Calculated properties

compound  system  method  remark  reactive adsorption energy relative to the gas-phase molecule (negative = exothermic) [eV]
HBr adsorbed at the bare (10-10) face of β-Si3N4  coverage 0.76 per nm², reacted: split into Br (on Si) and H (on N), 1 Br-H bond opened  rev-vdW-DF2//r²SCAN+rVV10  not checked against measurements; other products may be lower  -3.94
ZnEt2 adsorbed on bare tetragonal SrTiO3(001), TiO2-ended  coverage 0.83 per nm², reacted: split into ZnC2H5 (on O) and C2H5 (on Ti), 1 Zn-C bond opened  ωB97M-V//r²SCAN+rVV10  not checked against measurements; the real surface's reconstruction is left out; other products may be lower  -1.88
hexafluorobutadiene adsorbed on GaN(0001), with NH2 on three in four of the top Ga atoms and NH3 on the rest  coverage 0.95 per nm², reacted: split into C4H2NF5 (with NH2 from the surface, unbound) and F (on Ga), 1 C-F bond opened  RPBE-D3//r²SCAN+rVV10  not checked against measurements; the slab has an unscreened polarization field; other products may be lower  -2.15